* HgZn₄S₃Se₂ (Imm2), neutral Zn vacancy (site 4 of 4), 30-atom cell, from the pure elements: DFT-r2SCAN ΔE_f 4.11 eV
* Pd₅AuAl₆(0 0 1) surface (P2/m), 19.5 Å film: DFT-HSE06 calculated band-gap energy 0.00 eV
* HfRuFeGa (F4̄3m): DFT-PBEsol Debye characteristic temperature from elastic data 369.0 K
* BaAu2BiSb (P4/nmm), (100) surface, 9.9 Å film: DFT-PBEsol electron work function 3.79 eV
* Zr₃Pd₂Al (P4/mmm): DFT-HSE06 calculated band-gap energy 0.00 eV
* Ba₃Ru₂NiO₉ (P3̄m1), substitutional Ir on the Ru site, 1 in 4: DFT-r2SCAN (remark: not the ground state; doubtful) electronic density of states near the Fermi level (within about 0.4 eV) 0.216 states/eV per atom, degree of spin polarisation around E_F 20.71 %, net spin magnetisation per cell 10.91 μ_B, largest atomic spin magnetic moment 1.975 μ_B
* Sn3BiTe4 (R-3m), (10-10) surface, 6.6 Å film: DFT-r2SCAN surface energy σ 0.24 J m⁻²
* YTaAl (P4/nmm): DFT-PBEsol (remark: without LO-TO splitting) ω_max(Γ) 299 cm-1
* Sr₄Ag₂Cu₂BiAs₃ (Imm2): DFT-PBEsol atomic volume 24.5 A^3/atom
* NbW2MoS8 (P1), Bi substituting for W (site 1 of 2), 1 in 6: PET-OMat-S (machine-learned potential) (remark: doubtful: it includes the strain energy of another functional's geometry) energy of substitution 4.80 eV
* LaAg₂Al₂ (I4/mmm), substitutional In on the Ag site, 25% In: WC electronic density of states near the Fermi level (within about 0.4 eV) 0.477 states/eV per atom
* Fe4Co3 (R-3m), (0001) surface, 11.3 Å film: HSEsol magnetic moment per atom 2.54 μB per atom
* Zr3TiN (R-3m): DFT-PBEsol electronic density of states near the Fermi level (within about 0.4 eV) 0.916 states/eV per atom
* L12 MnNi₃(3 1 1) surface, 4.2 Å film: DFT-PBEsol surface energy σ 2.77 J m⁻²
* SrScIn (P4/nmm), (100) surface, 9.8 Å film: DFT-r2SCAN average nearest-neighbor distance 3.048 Å, film thickness t from the outermost nuclear positions 7.335 Å, shortest interatomic distance 2.851 Å
* In₄GeS₃ (I4/mmm): PET-MAD-S 1.6 (machine-learned potential) Voigt–Reuss–Hill shear modulus 29.54 GPa, Hill Young's modulus E_H 76.36 GPa, elastic tensor component C11 109.7 GPa, elastic tensor component C12 35.04 GPa, elastic tensor component C13 37.35 GPa, elastic tensor component C33 113.1 GPa